Simulation summary

Calculations on Ag8SiTe6 (Pmn21) with r2SCAN+rVV10 yield a b-axis hole effective mass of 0.85 m_0, a mh* along c of 1.2 m_0 and a hole effective mass along a of 1.9 m_0.
Calculations on Sr2ZnBi5 (No. 107) with r2SCAN+rVV10 yield an elastic modulus c11 of 42.8 GPa, an elastic modulus c12 of 12.9 GPa, an elastic modulus c13 of 20.6 GPa, an elastic modulus c33 of 45.9 GPa, an elastic modulus c44 of 17.4 GPa and an elastic modulus c66 of 5.5 GPa.
Calculations on MgRuGe (P4/nmm) with r²SCAN yield a volume-normalised absorption cross-section of a small spherical particle in water over 400–700 nm of 17 μm²/μm³ and a volume-normalised absorption cross-section of a small spherical particle in water over 700–1350 nm of 3.5 μm²/μm³.
Calculations on C15H13F2NO4 (No. 2) with r2SCAN+rVV10 shifted to the HSE06 gap yield a photon energy hν at the 1 per micron onset of direct absorption of 3.42 eV, a computed energy difference ΔE (absorption onset minus band gap) of 0.08 eV, a photon energy hν at the 10 per micron onset of direct absorption of 3.51 eV, an α at 589 nm (direct transitions only) of 0.00 per μm and a η_max of an ideal 0.5 μm thick solar cell (direct transitions only) of 1.6 %.
Calculations on Y6Pt13Al4 (Im-3m) with r²SCAN yield a DOS at the Fermi level (SOC included) of 0.27 per eV per atom and an E_coh (SOC) of 5.85 eV per atom.
Calculations on SeS (C2) with r2SCAN+rVV10 yield a modulus of elasticity in shear of 6.4 GPa, a Young's modulus of 16.0 GPa, a Poisson ratio (ν) of 0.25, a theoretical density of 3.39 g/cc, a bulk modulus of elasticity of 10.9 GPa and a Ranganathan–Ostoja-Starzewski anisotropy index of 4.3. Experiment gives SeS (phase not stated) a density of 3.29 g/cm³.
With r2SCAN shifted to the HSE06 gap, we obtain for Rb4Ge3B6O17 (No. 9) a refractive index (589 nm, nearly ⊥ ab plane) of 1.59, an index of refraction for b-polarized light (589 nm) of 1.61 and an index of refraction at 6° to the a-axis for a wavelength of 589 nm of 1.61.
With HSE06, we obtain for Co3Mn3Sn2O16 (No. 8) a computed lowest direct bandgap of 2.74 eV and a computed band gap in the presence of spin-orbit coupling of 2.69 eV.
Calculations on Ce4SbTe3 (I4/mmm) with r2SCAN+rVV10 yield a computed bandgap of 0.0 eV.
Calculations on LaYIrGa (No. 38) with r²SCAN yield a DOS at EF of 0.75 per eV per atom.
Calculations on ScInGe (No. 63) with r²SCAN (remark: metallic, and in good metals electrons carry most of the heat) yield a Pugh ratio (K/G) of 2.20, a longitudinal sound velocity of 4.44 km s⁻¹, a transverse elastic wave velocity vt of 2.36 km s⁻¹, a Debye sound velocity vD of 2.64 km s⁻¹, a Debye temperature TD of 286 K and a minimum phonon thermal conductivity of 0.67 W/m·K.
Calculations on Li4ScNp3S8 (R-3m) with r²SCAN yield an orbital-resolved DOS at EF for Sc 3d (eV⁻¹ per Sc atom) of 0.005, an orbital-resolved DOS at EF for Np 6d (eV⁻¹ per Np atom) of 0.004, an orbital-resolved DOS at EF for Np 5f (eV⁻¹ per Np atom) of 0.034 and an orbital-resolved DOS at EF for S 3p (eV⁻¹ per S atom) of 0.004.
Calculations on Ba2Cu3VS6 (No. 15) with r2SCAN + SOC yield a spin-splitting energy ΔE (VB) of 0.00 meV, a k-linear spin-splitting coefficient of the valence band of 0.00 eV Å, a conduction-band spin splitting of 0.00 meV and a k-linear conduction-band spin-splitting coefficient of 0.00 eV Å.
With r2SCAN + SOC, we obtain for LiScGeS3 (No. 11) a spin-splitting energy ΔE (VB) of 0.00 meV, a k-linear spin-splitting coefficient of the valence band of 0.00 eV Å, a conduction-band spin splitting of 0.00 meV and a k-linear conduction-band spin-splitting coefficient of 0.00 eV Å.
With r2SCAN+rVV10, we obtain for C34H22S4 (No. 12) a formation energy from the elements of 0.1 eV per atom.
Calculations on NbVIr2Ge2 (Pm) with HSE06 yield a computed bandgap of 1.1 eV.